DFT results

PBE0 predicts that W2S3Se (Cm) (+2% biaxial strain in (100), no Poisson relaxation) has a calculated smallest direct gap of 2.748 eV.
HSEsol predicts that GaIn2As3 (I-4m2) has a calculated band gap of 0.52 eV.
MACE-MPA-0 (machine-learned potential) gives InAl2Sb3 (P3m1) a shear modulus (Hill average) of 21.52 GPa, a Young's modulus (Hill average) of 55.91 GPa, an elastic constant C11 of 79.30 GPa, an elastic constant C12 of 31.21 GPa, an elastic constant C13 of 27.20 GPa and an elastic constant C33 of 88.22 GPa.
MACE-MPA-0 (machine-learned potential) gives Al5Zn2 (C2/m) (+3% biaxial strain in (001), no Poisson relaxation) an energy relative to the unstrained cell of 13.81 meV/atom and a mean in-plane stress, positive in tension of 4.248 GPa.
mBJ gives GaScMgO4 (R3m) (-1.5% biaxial strain parallel to (0001)) a calculated band gap of 5.47 eV.
PBE predicts that Zr7HfN8 (I4/mmm) has a lattice constant a of 4.586 Å, a lattice constant c of 18.36 Å, a density of 7.990 g/cm³, a mean distance to the nearest neighbour of 2.286 Å, a shortest distance from Zr to its first shell of neighbours of 2.289 Å and a longest distance from Zr to its first shell of neighbours of 2.322 Å.
rigid-ion Morse (force field) predicts that SnZrSr2O6 (Amm2) (remark: doubtful; without LO-TO splitting) has a highest zone-center phonon frequency of 918 cm⁻¹.
PBE predicts that CsCl-type SiRu has a shear modulus (Hill average) of 105.5 GPa, a Young's modulus (Hill average) of 278.0 GPa, an elastic constant C11 of 494.1 GPa, an elastic constant C12 of 132.8 GPa, an elastic constant C44 of 72.48 GPa and a Poisson's ratio (Hill average) of 0.317.
PBE+D3(BJ) predicts that SnPI (P3m1) has a formation energy of -0.16 eV per atom.
PET-OMat-S (machine-learned potential) gives HfVTi2O8 (Cmm2) (+1% biaxial strain in the (100) plane) a volume of 11.3 Å³ per atom.
PET-MAD-S 1.6 (machine-learned potential) predicts that purple plague (AuAl2) (Fm-3m) has a bulk modulus of 102 GPa.
BLYP predicts that WTiSi4 (C2/m) has a volume of 14.8 Å³ per atom.
PBEsol gives Ni2PtFe9 (P4/mmm) (under 5 GPa) a volume of 11.2 Å³ per atom.
PET-OMat-S (machine-learned potential) predicts that Ru2WTiN2 (P4mm) has a lowest optical phonon at the zone centre (negative if imaginary) of -255.8 cm⁻¹.
r²SCAN+D3(BJ)-ATM gives AlS (aluminium monosulfide) (P6_3mc) a lowest optical phonon at the zone centre (negative if imaginary) of 16.45 cm⁻¹, a mean electronic relative permittivity of 5.319, a long-wavelength refractive index (mean over directions) of 2.306 and a birefringence (extraordinary less ordinary index) of -0.332.
GW (G0W0 from PBE) predicts that SnSi5C6 (C2) (under 20 GPa) has a calculated smallest direct gap of 2.287 eV.